DFT results

We ran RPA@r²SCAN on the cesium aluminum sulfide CsAlS$_{2}$ (space group R-3m) and found that its formation energy is -1.45 eV atom⁻¹.
When the Fe-Co-Zn compound FeCoZn (space group P6$_{3}$/mmc) (lattice fixed to that of FeCoSi) is calculated with PBEsol, the calculated bandgap energy is 0.00 eV.
When the titanium hafnium tantalum selenide TiHfTaSe$_{6}$ (space group P3m1) is calculated with rVV10, the formation energy is -1.01 eV atom⁻¹.
When In6NP3As2 (space group Pm) is calculated with MACE-MPA-0+D3(BJ) (machine-learned potential), the θ$_{D}$ from the mean sound velocity is 254.6 K.
We ran HSE06 on the calcium tin telluride CaSn$_{2}$Te$_{3}$ (space group P-3m1) and found that its calculated bandgap energy is 0.95 eV.
We ran HSE06 on TaVP2O10 (space group P4mm) (at 6 GPa) and found that its a-axis lattice constant is 6.227 Å, its cell length c is 3.997 Å, its ρ is 4.863 g cm⁻³, its mean nearest-neighbor separation is 1.562 Å, its shortest O–neighbor distance in the first coordination shell is 1.507 Å and its distance from O to its farthest first-shell neighbor is 1.799 Å.
We ran LDA on the hafnium tin oxide HfSnO$_{4}$ (space group Pmn2$_{1}$) and found that its calculated minimum vertical band gap is 2.114 eV.
When the silver copper sulfide AgCu$_{3}$S$_{2}$ (space group R-3m) is calculated with optB88-vdW, the calculated bandgap energy is 0.00 eV.
We ran r²SCAN on the Pt-Ni-Zn compound Pt$_{2}$NiZn (space group I4/mmm) (FM) and found that its density of electronic states g(E) within roughly 0.4 eV on either side of the Fermi level is 0.637 states/eV per atom, its spin polarization near the Fermi level is -58.11 % and its largest local magnetic moment (spin contribution) is 1.034 μB.
We ran SevenNet-l3i5 (machine-learned potential) on the Ti-Co-Cu compound TiCo$_{4}$Cu (space group F-43m) and found that its polycrystalline shear modulus in the Voigt-Reuss-Hill approximation is 72.80 GPa, its E$_{Hill}$ is 188.9 GPa, its elastic constant C$_{11}$ is 236.8 GPa, its elastic constant C$_{12}$ is 114.9 GPa, its elastic constant C$_{44}$ is 82.00 GPa and its Poisson's ratio (Voigt–Reuss–Hill average) is 0.297.
We ran r²SCAN+rVV10 on ordered GeSe$_{0.75}$Te$_{0.25}$ (space group Pm) (uniaxially strained by +1.6% along [010], zero transverse strain) and found that its mean nearest-neighbor separation is 2.573 Å, its shortest Se–neighbor distance in the first coordination shell is 2.534 Å and its distance from Se to its farthest first-shell neighbor is 2.601 Å.
When Sn$_{3}$TiS$_{4}$Te$_{4}$ (space group C2) (under biaxial strain of -0.75% in the (100) plane) is calculated with PBEsol+DMFT, the largest screened d-shell local moment in the paramagnetic phase is 0.000 μB, the largest instantaneous d-shell magnetic moment is 1.469 μB and the QP mass enhancement is 1.022.
When Cr$_{2}$V$_{3}$C$_{2}$N$_{3}$ (space group R3m) is calculated with PBEsol, the ρ is 6.287 g cm⁻³, the mean nearest-neighbor separation is 2.023 Å, the a-axis lattice constant is 2.897 Å, the cell length c is 35.19 Å and the mean bond length between the V site and its 6 nearest neighbours is 2.050 Å.
We ran PBEsol on the silver lanthanum gallium oxide Ag$_{3}$LaGa$_{2}$O$_{6}$ (space group C2/m) (uniaxially strained by +2% along [100], zero transverse strain) and found that its conduction-band effective mass is 0.39 m_0.
When C$_{14}$H$_{20}$MnN$_{2}$O$_{10}$ (space group P-1) is calculated with vdW-DF2, the largest local magnetic moment (spin contribution) is 4.524 μB.
We ran BEEF-vdW on the potassium zinc phosphide KZnP (space group P-6m2) (lattice fixed to that of RbZnP) and found that its incompressibility is 28 GPa.
When InPd6Te (space group P4/mmm) is calculated with r²SCAN, the density of electronic states g(E) within roughly 0.2 eV on either side of the Fermi level is 0.460 states/eV per atom.
When Hf2GeAs3 (space group P-4m2) is calculated with LDA, the formation energy is -0.80 eV atom⁻¹.
When Ag2Au6BiSb (space group C2) is calculated with PBEsol, the ρ is 15.29 g cm⁻³, the mean nearest-neighbor separation is 2.904 Å, the a-axis lattice constant is 5.109 Å, the lattice parameter b is 15.23 Å, the cell length c is 5.068 Å and the conventional-cell β is 107.9 °.
We ran vdW-DF3-opt2 on the rubidium potassium copper arsenide Rb$_{2}$KCu$_{3}$As$_{2}$ (space group R-3m) and found that its mean atomic volume is 25.8 Å³ per atom.
We ran LDA on ZrGa12 (space group Fm-3m) and found that its mean atomic volume is 21.5 Å³ per atom.
When the potassium ruthenium bismuth oxide KRuBi$_{2}$O$_{6}$ (space group R3) (under biaxial strain of -3.6% in the (0001) plane) is calculated with r²SCAN, the magnetic moment is 0.26 μB per atom.
When C$_{8}$H$_{18}$N$_{2}$Se$_{4}$ (space group C2/m) is calculated with optB88-vdW, the calculated minimum vertical band gap is 1.761 eV.
When TaAu5 (space group P4/mmm) is calculated with PBEsol, the a-axis lattice constant is 2.917 Å, the cell length c is 11.98 Å, the ρ is 18.98 g cm⁻³ and the mean nearest-neighbor separation is 2.853 Å.
We ran PBEsol on the nickel cobalt silicide Ni$_{6}$CoSi$_{7}$ (space group P4/mmm) and found that its density of electronic states g(E) within roughly 0.4 eV on either side of the Fermi level is 0.380 states/eV per atom.
When C7H6ClNO2 (space group P-1) is calculated with r²SCAN (remark: doubtful), the conduction-band effective mass is 4.61 m_0.
When the lanthanum lead boride La$_{3}$PbB (space group Pm-3m) is calculated with PBEsol, the formation energy is -0.29 eV atom⁻¹.
We ran r²SCAN on ordered Sr$_{0.5}$Ca$_{0.5}$O (space group P-3m1) and found that its formation energy is -2.96 eV atom⁻¹.
We ran rev-vdW-DF2 on MoMn3Te8 (space group R-3m) and found that its mean atomic volume is 25.6 Å³ per atom.
When Al5P2AsSb2 (space group P1) is calculated with PBEsol (remark: doubtful: it relaxed to a cell whose proportions differ from the given one's by over 8%), the directionally averaged hole effective mass (harmonic mean) is 0.346 m_0 and the energy relative to the Imm2 ordering is -9.258 meV per atom.
We ran vdW-DF-C09 on BaHfV2O8 (space group P-3m1) and found that its wavenumber of the lowest-lying optical phonon at the Brillouin zone centre (negative if imaginary) is -48.00 1/cm.
When the lanthanum hafnium rhodium germanide La$_{2}$HfRh$_{4}$Ge$_{3}$ (space group P-4m2) is calculated with PET-MAD-S 1.6 (machine-learned potential), the mean atomic volume is 19.1 Å³ per atom.